indium cadmium manganese chloride (In2CdMnCl6) in #146 was studied in DFT-PBEsol, where its heat of formation equals -0.95 eV per atom.